Simulation summary

Task: estimate the r²SCAN result for W$_{3}$B [No. 63].
Answer: per-atom electron population of the occupied W(5d) states 4.9, centroid of the occupied W 5d PDOS (E$_{F}$ = 0) -3.21 eV, per-atom electron population of the occupied B(2p) states 2.7 and centroid of the occupied B 2p PDOS (E$_{F}$ = 0) -4.48 eV

Q: What does r2SCAN+U+rVV10 give for Tl$_{2}$MnTeO$_{6}$ [No. 163]?
A: The mean local plus induced spin moment per Mn atom is 3 μ_B.

Q: What does r²SCAN give for ordered YIn$_{0.8}$Ga$_{0.2}$ [No. 123]?
A: The atomic volume is 26 Å³/atom.

Task: estimate the r²SCAN result for ZrCrSi$_{2}$ [No. 55] (remark: metallic, and in good metals electrons carry most of the heat).
Answer: B/G 1.21, longitudinal sound velocity v$_{L}$ 7.23 km s⁻¹, S-wave velocity V$_{S}$ 4.53 km s⁻¹, average sound speed v$_{avg}$ 4.99 km s⁻¹, Θ$_{D}$ 601 K and amorphous limit of the lattice thermal conductivity 1.5 W/mK

Task: estimate the r2SCAN+rVV10 result for TlMnPaSe4 [P21/m].
Answer: Mn-site μ$_{spin}$ magnitude (incl. SOC) 3.98 μ_B and Pa-site μ$_{spin}$ magnitude (incl. SOC) 0.14 μ_B

Task: estimate the r2SCAN shifted to the HSE06 gap + spin-orbit coupling result for PbIF [No. 129].
Answer: n(0) 2.43, electronic dielectric constant 5.89, index of refraction at 589 nm 2.63, long-wavelength Δn 0.322, double refraction for 589 nm light 0.435 and photon energy at which the direct absorption coefficient reaches 1 μm⁻¹ 2.86 eV

Q: What does r²SCAN give for Ba$_{8}$Ni$_{3}$Si$_{43}$ [No. 155]?
A: The atomic volume is 20 Å³/atom.

Q: What does HSE give for Ba$_{2}$ZnF$_{8}$ [No. 12]?
A: The computed direct gap E$_{g}$^dir is 1.99 eV.